DFT results

## OH/H-terminated Si0.5Ge0.5(100) (OH on Si and H on Ge of each dimer, alternating sides along the row), surface Si atom (bonded to H, Si and 2 Ge; 1.6 Å below the adsorbate-free surface's top heavy atom) beside reacted SiHCl3 (split into Cl3HOSi (with OH from the slab, with no bond to the surface) and H (on Si)), adsorption density 0.82 nm⁻²
HSE06 ΔSCF on r²SCAN+rVV10 geometries results
remark: its lab check passed, but had no case like this; one random arrangement of the alloy; other products may be lower
core-level Si 2p3/2 binding energy (from the vacuum level of the adsorbate-free surface, calibrated to one measured line): 103.87 eV
core-level Si 2p3/2 binding-energy shift (relative to the substrate's own line): 0.14 eV